With PBEsol, we obtain for LiZnPTe$_4$ (I-4, No. 82) a density of 4.833 g/cm³, a mean distance to the closest neighbouring atom of 2.527 Å, a lattice constant a of 6.506 Å, a unit cell dimension c of 9.963 Å and a mean radius of the first coordination shell around the tellurium site of 2.468 Å. With BLYP, we obtain for TiW2NbSi4 (Pmm2) (+1% uniaxial strain along [010]) (remark: doubtful: it relaxed to a cell whose proportions differ from the given one's by over 8%) an electronic density of states near the Fermi level (within about 0.2 eV) of 0.569 states/eV per atom, a ΔE vs. the undeformed cell of 0.312 meV per atom and a longitudinal stress in uniaxial tension (+) or compression (−) of 0.546 GPa. With GFN1-xTB (tight binding), we obtain for ordered Ge$_{0.5}$Si$_{2.5}$N$_4$ (Pm, No. 6) (+0.8% isotropic strain within the (010) plane) an effective mass of electrons of 0.90 m0. Calculations on CdMnTe2 (P4/mmm) with PBE (remark: not the ground state) yield a formation enthalpy of -0.12 eV per atom.